We ran ωB97M-V/SMD//B3LYP-D4 with no outer waters on aqueous [Hf(HPO4)(OH)4(H2O)]²⁻ (octahedral, singlet, ligand bound by 1 phosphoryl O, protonated at phosphoryl O; ligand, in any protonation state: phosphate) and found that its Wiberg bond order from Hf to the ligand's phosphoryl O is 0.54, its lowest Wiberg index between hafnium and a hydroxo ligand is 0.58, its greatest Wiberg bond index from Hf to a hydroxido ligand is 0.79 and its Hf–O(water) Wiberg bond order is 0.29.